First-principles data

We ran hybrid DFT (HSE06) on Mg2ZnBN3 in P63/mmc (-1.5% biaxial strain in the (0001) plane) and found that its calculated minimum vertical band gap is 2.166 eV, its directionally averaged hole effective mass (harmonic mean) is 0.510 m_e, its total energy per atom referenced to zero strain is 4.614 meV/atom and its mean biaxial stress (tension positive) is -4.158 GPa.

When alpha-niobium dioxide (-1% biaxial strain in the (001) plane) is calculated with rev-vdW-DF2, the calculated minimum vertical band gap is 0.579 eV.

We ran DFT (r2SCAN) on ilmenite-type calcium tin oxide and found that its calculated minimum vertical band gap is 4.056 eV.

We ran GW (G0W0 from PBEsol) on a 2D form of Ge2Bi2Se5 (-0.5% biaxial strain in its plane) and found that its calculated minimum vertical band gap is 1.003 eV.

We ran MVS on MgV2O6 (magnesium metavanadate) in No. 12 and found that its calculated minimum vertical band gap is 3.140 eV.

When In2Al4P5Sb in No. 156 (+0.5% biaxial strain in the (10-10) plane) is calculated with hybrid DFT (HSE06), the calculated minimum vertical band gap is 1.258 eV, the total energy per atom referenced to zero strain is 0.556 meV/atom and the mean biaxial stress (tension positive) is 0.757 GPa.

When NaLi3Au4Br8 in No. 166 (+2.4% biaxial strain in the (0001) plane) is calculated with hybrid DFT (HSE06), the calculated minimum vertical band gap is 4.078 eV, the total energy per atom referenced to zero strain is 1.696 meV/atom and the mean biaxial stress (tension positive) is 0.418 GPa.

We ran hybrid DFT (HSE06) on Ga2Se3 in Pnma (on the lattice of Sb2Se3) and found that its calculated minimum vertical band gap is 1.623 eV and its median optical transition energy is 5.284 eV. In experiments on unstrained Ga2Se3 (α, sphalerite, F-43m), the smallest direct gap is 2.1 eV.